Computed values

Formula  Symmetry  Case  Functional  Remark  Result
Mo2SiGe3 (0 1 0)  Cm, #8  d_slab = 4.9 Å  HSE06  -  calculated band gap 0.00 eV
Sc2AsTe  P63/mmc, #194  neutral native As interstitial (As_i), 32 atoms per supercell  BEEF-vdW  doubtful: the average over energy may be far from the value at the Fermi level itself, and can even change the other way  density of states within about 0.4 eV of the Fermi level 0.484 states/eV per atom
TlSnGaF6  P3, #143  Ag atom occupying a Sn lattice site (Ag_Sn), substituted fraction x = 1/6  GGA-PBEsol  -  net spin moment of the cell 1 μB; largest spin moment on one atom 0.225 μB
SrLaSi4  I-4m2, #119  neutral native Sr interstitial (Sr_i), 30 atoms per supercell, pure elements as reference  GGA-PBEsol  -  formation energy 4.58 eV
TaMoN  P4/nmm, #129  Zr atom occupying a Ta lattice site (Zr_Ta), substituted fraction x = 1/8  GGA-PBEsol  -  density of states within about 0.4 eV of the Fermi level 0.281 states/eV per atom
MnFePtNi  Imm2  Li substituting for Ni, 1 in 8  GGA-PBEsol  -  lattice constant a 3.620 Å; lattice constant b 3.666 Å; lattice constant c 7.298 Å; mean distance from the doped site to its 12 nearest neighbours 2.604 Å; change in volume per atom 0.268 %
La2NiAl4Ge2  I4/mmm  (100) surface, 4.2 Å film  GGA-PBEsol  -  surface energy 1.26 J/m²
Mg4Ag3  I4/mmm  (100) surface, 6.6 Å film  HSE06  -  work function 3.35 eV
Nb3CN2  P21, #4  -  MACE-MPA-0 (machine-learned potential)  -  volume 11.0 Å³ per atom
Pt2PdIn4  R-3m  (10-11) surface, 10.8 Å film  HSE06  doubtful: the k-mesh, or the interpolation on it, may be too coarse  density of states within about 0.2 eV of the Fermi level 0.347 states/eV per atom
MgV2HfO6  R3, #146  Sb atom occupying a Hf lattice site (Sb_Hf), substituted fraction x = 1/4  GGA-PBEsol  doubtful: the cell isn't fully relaxed  net spin moment of the cell 16.86 μB; largest spin moment on one atom 1.688 μB
Nb4Pt (1 0 0)  Fmmm, #69  d_slab = 3.4 Å  GGA-PBEsol  -  work function 3.85 eV
Mn2AlGaGe2  Imma  -  r²SCAN  -  volume 15.0 Å³ per atom
HfSn2Se6  P-31m, #162  sheet, 1L  LDA  -  electron affinity 5.98 eV
CsRbK2Pd2Te4  C2, #5  -  MACE-MPA-0 (machine-learned potential)  -  volume 36.3 Å³ per atom
NbCrMo4  P2/m, #10  -  N12  -  volume 15.1 Å³ per atom
Ni2Cu7  P-31m  (10-10) surface, 3.7 Å film  GGA-PBEsol  -  magnetic moment 0.11 μB per atom
La8Ir3Te4Se  R-3m, #166  neutral Se-on-Ir antisite defect (Se_Ir), 32 atoms per supercell  HSE06  -  density of states within about 0.4 eV of the Fermi level 0.505 states/eV per atom
Ti3Cu4Al2  P-3m1  (11-20) surface, 6.4 Å film  r²SCAN  -  magnetic moment 0.32 μB per atom
MgPb4S4Se (1 0 0)  Imm2, #44  d_slab = 4.1 Å  LDA  -  ionization energy 4.86 eV
Mg6Ir2Ag  P-3m1, #164  -  r²SCAN  -  formation energy -0.28 eV per atom
HfTaSe  P4/nmm, #129  Nb atom occupying a Ta lattice site (Nb_Ta), substituted fraction x = 1/8  rVV10  -  substitution energy -0.10 eV
PdTl2BrCl5  I4mm, #107  -  r²SCAN  doubtful: the cell and its end members may not have kept one structure  energy of mixing from PdTl2Cl6 and PdTl2Br6 in the Fm-3m structure 1.863 meV/atom
U2SbN2 (1 0 0)  I4/mmm, #139  d_slab = 7.6 Å  r²SCAN  -  density of states within about 0.2 eV of the Fermi level 0.577 states/eV per atom; spin polarisation near the Fermi level 62.86 %; largest spin moment on one atom 1.523 μB
Hf2MoO6  P-1  -  HISS  doubtful  calculated widest gap near the Fermi level 3.002 eV
BaBe2N2  I4/mcm  neutral N interstitial, 30-atom cell  HSE06  -  calculated widest gap near the Fermi level 1.428 eV; calculated gap between filled and empty levels 1.428 eV; net spin moment of the cell 1 μB; largest spin moment on one atom 0.300 μB
AlB4P3As2  R3m, #160  neutral Al-on-B antisite defect (Al_B) (site 4 of 4), 70 atoms per supercell, pure elements as reference  MACE-MPA-0 (machine-learned potential)  -  formation energy 0.09 eV
rock-salt YSe  Fm-3m  (001) surface, 8.5 Å film  WC  -  density of states within about 0.2 eV of the Fermi level 0.412 states/eV per atom
InAl4As3Sb2  Cm  (010) surface, 6.3 Å film  HSE06  -  surface energy 0.68 J/m²
RuIr3  P4/mmm  (110) surface, 9.5 Å film  r²SCAN+SOC  -  surface energy 3.18 J/m²
Nb2Rh  I4/mcm  (101) surface, 8.0 Å film  r²SCAN+SOC  -  density of states within about 0.2 eV of the Fermi level 1.135 states/eV per atom
OsOBrCl  C2/c  -  r²SCAN+D3(BJ)  -  volume 19.9 Å³ per atom